Computed values

| formula | case | method | remark | quadrupole coupling C_Q of ⁶⁷Zn [MHz] |
|---|---|---|---|---|
| InGaZnO4 in the amorphous state | Zn atom (bonded to 4 O; to 5 O without the defect; 2.20 Å from the defect) at an O vacancy (charge +2; the missing O was bonded to 1 In, 1 Ga and 2 Zn; nearest metals Zn at 2.2 Å, Zn at 2.4 Å, In at 2.4 Å, Ga at 3.0 Å and In at 3.6 Å) | LAK on r2SCAN geometries | such values missed their lab check; a learned potential made the glass; includes a lasting rearrangement of the glass | 28.2 |